First-principles data

| formula | system | method | remark | mean CN_eff(Sr) | mean Sr–ligand bond length [Å] | average Bader charge on the strontium atoms [e] | shortest Sr–vacancy distance d(Sr–V_O) [Å] | mean bond-vector change far from the dopant atoms [Å] |
|---|---|---|---|---|---|---|---|---|
| a free-standing (101) film of 6 cation layers cut from anatase (I41/amd) TiO2 | 2×1 cell, bare, doped with 1 Sr for Ti and 1 O vacancy per 39 Å² cell, dopants in the middle layers | r2SCAN+rVV10 | not checked against measurements | 7.6 | 2.640 | 1.66 | 0.62 | 0.03 |